1. TeP2O6F2 in P-3, (0001)-plane biaxial strain: +1%: mTASK computed VBM–CBM gap 5.10 eV
2. AuAlSe2 in I-42d: GW (G0W0 from HSE06) computed VBM–CBM gap 1.38 eV
3. MoCu3 in Pmm2: DFT-HSE06 computed VBM–CBM gap 0.00 eV
4. WCu3 in Pm-3m, on the lattice of WRu3: AM05 computed VBM–CBM gap 0.00 eV
5. Sc2SbAsO6 in R3m: DSH computed VBM–CBM gap 6.22 eV
6. HSe in P-1: DFT-r2SCAN computed VBM–CBM gap 0.48 eV
7. Ti2Co3NiAl6 in I4mm, at 3 gigapascals: DFT-HSE06 computed VBM–CBM gap 0.00 eV
8. Si3C2Ge in I-4m2, (100)-plane biaxial strain: +1.5%: DFT-HSE06 computed VBM–CBM gap 0.00 eV
9. Cu3TaS2Te2 in Cmm2: HSE12s computed VBM–CBM gap 1.89 eV
10. GeSi6C in P3m1, (0001) in-plane biaxial strain of +1.5%, no out-of-plane cell relaxation: DFT-HSE06 computed VBM–CBM gap 0.00 eV
11. Ca2Al3GaTe8 in Pm: DFT-HSE06 computed VBM–CBM gap 1.73 eV
12. AlN, +2.25% [0001]/[1-100] shear strain: DFT-HSE06 computed VBM–CBM gap 5.62 eV [measured: unstrained AlN (2H, P63mc): band gap = 6.2 eV (direct)]
13. Au3Co2NiO6 in C2/m: HISS (remark: not the ground state) computed VBM–CBM gap 0.00 eV
14. Au5AgSi in P4/mmm: PBEsol+D3(BJ) computed VBM–CBM gap 0.00 eV
15. C2GeSi7 in R3m: SCAN+rVV10 computed VBM–CBM gap 0.00 eV
16. BaSrS2O8 in R-3, at 15 gigapascals: PBEsol0+SOC computed VBM–CBM gap 9.57 eV